First-principles data

Task: estimate the HSE06 result for a chromium substitutional on hafnium in monoclinic HfO2 (charge 0, spin 1, about C1 symmetry, nucleus: Hf with 7 O at 2.03 to 2.24 Å, 3.09 Å from the atom with the most spin).
Answer: atomic spin population (Voronoi partitioning) 0.004 electrons, PAW-sphere s spin population of the atom 0.001 electrons, p-orbital spin population in the atom's PAW sphere 0.001 electrons and atomic d spin population ρ_d (PAW sphere) 0.003 electrons

Q: What does r2SCAN+rVV10 give for the reaction MoOCl4 → MoOCl3* + Cl* at a full inhibitor layer of acetic acid (bound by AcOH → C2H3O* + O* + ½ H2; 3.9 per nm²), less one molecule per cell, on clean Mo(110) (1.54 nm² supercell) (remark: not checked against measurements)?
A: The ΔE, separated reactants → adsorbed products is -4.40 eV.